Calculated properties

| compound | space group | functional | absorption cross section per unit volume of a small sphere in water from 400 to 700 nm [μm²/μm³] | absorption cross section per unit volume of a small sphere in water from 700 to 1350 nm [μm²/μm³] |
|---|---|---|---|---|
| La2SnN | Cccm, no. 66 | r2SCAN+rVV10 | 19 | 10 |